Computed values

## hcp Ru (10-12)[1-210] symmetric tilt grain boundary containing S, one segregated atom for every 0.69 nm² of boundary
PBEsol results
remark: the same calculation in r2SCAN missed its lab check
E_seg at the most favorable segregation site, relative to a substitutional site in bulk Ru (negative if bound): -1.52 eV